formula  symmetry  functional  remark  formation energy [eV per atom]  experimental value
SrZn2O3  Immm  SevenNet-0 (machine-learned potential)  -  -1.86  -
La2Ni3MnSi4  P-4m2  PET-OMat-S (machine-learned potential)  -  -0.72  -
WCu5  P-62m  optB88-vdW  doubtful: it includes the strain energy of another functional's geometry  0.28  -
SrZn2YTe4  P2/m  DFT-HSE06  -  -0.96  -
W2Mo3Ni  Cm  DFT-r2SCAN  -  0.31  -
lead pyrotantalate  C2/m, No. 12  MACE-MPA-0 (machine-learned potential)  doubtful: it relaxed to a cell whose proportions differ from the given one's by over 8%  -2.38  -
Mn2FeSn3 intermetallic  Cmmm, No. 65  DFT-PBEsol  -  -0.08  -
TaZr3C2N2  R-3m, No. 166  DFT-PBEsol  -  -1.42  -
potassium yttrium cobalt chloride KYCoCl6  P312, No. 149  DFT-PBEsol  -  -1.66  -
Ni7Co intermetallic  R-3m, No. 166  AM05  doubtful: it includes the strain energy of another functional's geometry  0.11  -
silver gallium ditelluride  I-42d, No. 122  AM05  -  -0.25  formation enthalpy -119.6 kJ/mol, or -0.3099 eV/atom (298 K, EMF)
Cd3PbSe3Te  Pmm2, No. 25  DFT-HSE06  -  -0.60  -
ordered InP0.2As0.8  R-3m, No. 166  DFT-PBEsol  -  -0.05  -
Ti2CoAl  I4/mmm  DFT-r2SCAN  -  -0.41  -
barium gallium copper sulfide BaGaCuS3  Cmcm, No. 63  DFT-r2SCAN  -  -1.11  -
titanium cobalt nickel silicide Ti2CoNiSi2  R3m, No. 160  RPA@r2SCAN  -  -0.27  -